First-principles data

At the SevenNet-0 (machine-learned potential) level, BaSc2S3 (barium scandium sulfide) (space group No. 164) shows a lowest ω_opt(Γ) (< 0 if imaginary) of 78.55 cm-1.

According to PET-OMat-S (machine-learned potential), the Ba-Ag-Ga compound BaAgGa3 (space group No. 107) has a lowest ω_opt(Γ) (< 0 if imaginary) of 59.04 cm-1.

According to MACE-MPA-0 (machine-learned potential), the Hf-Au-Ag compound HfAuAg (space group No. 123) has a lowest ω_opt(Γ) (< 0 if imaginary) of 66.92 cm-1.

According to MACE-MPA-0 (machine-learned potential), the V-Mo-Pt compound V4MoPt5 (space group No. 123) has a lowest ω_opt(Γ) (< 0 if imaginary) of 49.09 cm-1.

At the PBEsol level, the Sc-Pd-Ag compound Sc4Pd2Ag (space group No. 166) shows a lowest ω_opt(Γ) (< 0 if imaginary) of 78.85 cm-1.

At the PET-OMat-S (machine-learned potential) level, TaMoSi (tantalum molybdenum silicide) (space group No. 189) shows a lowest ω_opt(Γ) (< 0 if imaginary) of 82.28 cm-1.

According to PBEsol, the V-Pd compound VPd (space group No. 123) has a lowest ω_opt(Γ) (< 0 if imaginary) of 170.0 cm-1.

According to PBEsol, La4N2SSe2 (space group No. 12) has a lowest ω_opt(Γ) (< 0 if imaginary) of 75.28 cm-1.

According to PBEsol, InTeS (space group Cmcm) has a lowest ω_opt(Γ) (< 0 if imaginary) of 15.33 cm-1.

At the PBEsol level, the La-Zn-Ga compound La3Zn2Ga (space group No. 65) shows a lowest ω_opt(Γ) (< 0 if imaginary) of 20.52 cm-1.

At the PBEsol level, the Co-Ni-Al compound CoNi4Al5 (space group No. 12) shows a lowest ω_opt(Γ) (< 0 if imaginary) of 133.9 cm-1.

At the SevenNet-0 (machine-learned potential) level, the Pd-Zn compound PdZn8 (space group No. 139) shows a lowest ω_opt(Γ) (< 0 if imaginary) of 51.09 cm-1.

At the PBEsol level, Nb2Ti3C5 (niobium titanium carbide) (space group No. 12) shows a lowest ω_opt(Γ) (< 0 if imaginary) of 197.3 cm-1.

According to rVV10, WMoS2Te2 (space group P2/m) has a lowest ω_opt(Γ) (< 0 if imaginary) of 21.90 cm-1.

At the PET-MAD-S 1.6 (machine-learned potential) level, Ir2AuZn3 (space group P4/mmm) shows a lowest ω_opt(Γ) (< 0 if imaginary) of 75.77 cm-1.

According to PBEsol, Ta4Ga2N (tantalum gallium nitride) (space group No. 55) has a lowest ω_opt(Γ) (< 0 if imaginary) of 62.10 cm-1.